compound; symmetry; case; functional; remark; surface energy [J/m²]
(112)-oriented SrCu2Si2 surface; No. 139; -; r2SCAN; -; 1.04
(10-10)-oriented CsPt5 surface; No. 191; different surface termination; PBE; -; 0.80
CsAc2Te3; P-3m1; (01-12) surface; r2SCAN; -; 0.32
(100)-oriented Ti5SiSb2 surface; No. 140; -; r2SCAN; -; 1.48
(01-13)-oriented KNaThP2 surface; No. 164; -; r2SCAN+rVV10; -; 0.54
(0001)-oriented LaZrOs4 surface; No. 164; -; PBE; -; 1.35
(110)-oriented Sc3Ir surface; No. 221; different surface termination; PBE; perhaps lowered by a distortion; 1.23
(100)-oriented BaBi3 surface; No. 221; -; r2SCAN+rVV10; -; 0.57
(10-12)-oriented ScS2 surface; No. 164; -; PBE; -; 0.09
TbNiGe; Pnma; (101) surface, no spin; r2SCAN; -; 1.15
(100)-oriented LaCoSi2 surface; No. 63; -; r2SCAN; -; 1.47
(110)-oriented inverse perovskite La3InN surface; -; -; PBE; -; 0.93
(0001)-oriented TiRe4OsN2 surface; No. 164; different surface termination; r2SCAN; -; 2.95
(103)-oriented Ce2N2Te surface; No. 139; -; r2SCAN+rVV10; -; 0.95
Cs2SnO2; P-1; (1-10) surface; r2SCAN+rVV10; -; 0.31
(101)-oriented AcPt2Si2 surface; No. 129; -; r2SCAN; -; 1.31